Ti8C5 in R-3m, no. 166, substitutional phosphorus on the carbon site (site 3 of 3), P doping level: 5% | DFT (PBE) | density of states within about 0.4 eV of the Fermi level 0.516 states/eV per atom
MoAl5 in P6322, Cd substituting for Al (site 2 of 3), 1 in 30 | DFT (LDA) | density of states within about 0.4 eV of the Fermi level 0.249 states/eV per atom
SnSTe in P3m1, no. 156 | rev-vdW-DF2 | density of states within about 0.4 eV of the Fermi level 0.427 states/eV per atom
ScAlAs2 in R-3m, Ge substituting for Al, 1 in 7 | DFT (PBE) | density of states within about 0.4 eV of the Fermi level 0.237 states/eV per atom
W3Mo5 in Pmmm, Nb substituting for W (next to 6 Mo and 2 W), 8.33% Nb | DFT (PBE) | density of states within about 0.4 eV of the Fermi level 0.562 states/eV per atom
La2FeCoSi2 in P-4m2, no. 115, substitutional platinum on the cobalt site, 1/4 substitution | DFT (PBEsol) (remark: doubtful: the average over energy may be far from the value at the Fermi level itself, and can even change the other way) | density of states within about 0.4 eV of the Fermi level 0.613 states/eV per atom
Sr2TiRuO6 in P4/mmm, N substituting for O (next to 2 Ru), 1 in 24 | DFT (r2SCAN) (remark: doubtful: the average over energy may be far from the value at the Fermi level itself, and can even change the other way) | density of states within about 0.4 eV of the Fermi level 0.290 states/eV per atom
Ti2CoNi3Si6 in Amm2, no. 38 | DFT (LDA) (remark: doubtful: the average over energy may be far from the value at the Fermi level itself, and can even change the other way) | density of states within about 0.4 eV of the Fermi level 0.336 states/eV per atom
MgZn2-type ZrOs2 | DFT (r2SCAN) | density of states within about 0.4 eV of the Fermi level 0.854 states/eV per atom
Nb2WVO8 in P2/m, no. 10 | RPBE | density of states within about 0.4 eV of the Fermi level 0.471 states/eV per atom | spin polarisation near the Fermi level 28.33 % | largest spin moment on one atom 1.403 μB
NbSSe in P-6m2, no. 187 | PBE+D3(BJ) (remark: doubtful) | density of states within about 0.4 eV of the Fermi level 0.700 states/eV per atom
CoNiAl2 in P4/mmm, no. 123, substitutional platinum on the cobalt site, Pt doping level: 25% | DFT (r2SCAN) | density of states within about 0.4 eV of the Fermi level 0.332 states/eV per atom | spin polarisation near the Fermi level 6.95 % | net spin moment of the cell 2.981 μB | largest spin moment on one atom 1.059 μB
TiCoNiSi3 in R3m, Mo substituting for Ti, under -1% of biaxial strain in the (0001) plane (on the ordered crystal's own axes), 1 in 4 | LAK | density of states within about 0.4 eV of the Fermi level 0.213 states/eV per atom
bcc molybdenum | SCAN | density of states within about 0.4 eV of the Fermi level 0.592 states/eV per atom
Al8N5P3 in P3m1, no. 156, substitutional lead on the aluminum site (site 5 of 8), Pb doping level: 12.5% | DFT (LDA) (remark: doubtful) | density of states within about 0.4 eV of the Fermi level 0.165 states/eV per atom
SnGe7C4 in Cm, Ga substituting for C (site 2 of 4), 25% Ga | DFT (PBEsol) | density of states within about 0.4 eV of the Fermi level 0.178 states/eV per atom
η2-AlCu in C2/m, neutral Cu-on-Al antisite (next to 5 Al and 6 Cu), 30-atom cell | DFT (r2SCAN) | density of states within about 0.4 eV of the Fermi level 0.204 states/eV per atom
Ti4Mo4C5 in Cm, no. 8, neutral vacancy on the carbon sublattice (site 1 of 4), cell size N_atoms = 26 | DFT (PBE) | density of states within about 0.4 eV of the Fermi level 0.624 states/eV per atom
1T-niobium disulphide in P-3m1, no. 164, substitutional phosphorus on the sulfur site, +1% (0001) epitaxial strain, dopant fraction 1/18 | PBE+D3(BJ) | density of states within about 0.4 eV of the Fermi level 0.511 states/eV per atom
Hf2TaNbN4 in P3m1, neutral N vacancy (next to 3 Hf and 3 Ta), 32-atom cell | DFT (PBE) | density of states within about 0.4 eV of the Fermi level 0.310 states/eV per atom
C15 TiCo2 | TPSS | density of states within about 0.4 eV of the Fermi level 1.369 states/eV per atom
ordered Ta0.5Nb0.5N in P-6m2, no. 187 | TPSS | density of states within about 0.4 eV of the Fermi level 0.181 states/eV per atom
TiMoN2 in P-6, no. 174, substitutional indium on the molybdenum site (site 1 of 3), 1/9 substitution | DFT (r2SCAN) | density of states within about 0.4 eV of the Fermi level 0.202 states/eV per atom
TlPb in R-3m, no. 166, substitutional gallium on the thallium site, Ga doping level: 12.5% | DFT (PBE) | density of states within about 0.4 eV of the Fermi level 0.463 states/eV per atom
CoPt3Cu2 in P3m1, no. 156 | DFT (PBEsol) | density of states within about 0.4 eV of the Fermi level 0.805 states/eV per atom | spin polarisation near the Fermi level -34.55 % | largest spin moment on one atom 1.836 μB
CaAlAs in P3m1 | LAK | density of states within about 0.4 eV of the Fermi level 0.055 states/eV per atom
WTa in Ama2, no. 40 | MS2 | density of states within about 0.4 eV of the Fermi level 0.877 states/eV per atom
Si4GeC3 in P-43m, neutral Ge vacancy, 32-atom cell | DFT (PBEsol) (remark: doubtful) | density of states within about 0.4 eV of the Fermi level 0.161 states/eV per atom
Fe2CoNiB4 in Pm, no. 6, substitutional aluminum on the boron site (next to 2 B, 2 Co, 3 Fe and 2 Ni), Al doping level: 25% | PW91 | density of states within about 0.4 eV of the Fermi level 0.586 states/eV per atom | spin polarisation near the Fermi level -28.92 % | net spin moment of the cell 2.203 μB | largest spin moment on one atom 1.274 μB
InSn in I-4m2 | DFT (r2SCAN) | density of states within about 0.4 eV of the Fermi level 0.537 states/eV per atom
TaW6Mo in R-3m, no. 166, neutral vacancy on the molybdenum sublattice, cell size N_atoms = 32 | DFT (r2SCAN) | density of states within about 0.4 eV of the Fermi level 0.470 states/eV per atom
ordered GaP0.5Sb0.5 in R3m, no. 160 | DFT (LDA) | density of states within about 0.4 eV of the Fermi level 0.054 states/eV per atom